Simulation summary

[DFT (PBEsol)] Rb2Cd2PBi (space group No. 99): volume = 30.8 Å³/atom
[r2SCAN meta-GGA] IrNi2Si6 (space group No. 139): volume = 13.7 Å³/atom
[MACE-MPA-0 (machine-learned potential)] W2Ru5Ir (space group No. 38): volume = 14.5 Å³/atom
[r2SCAN meta-GGA] Pb2SnZnSe4 (space group No. 6): volume = 32.5 Å³/atom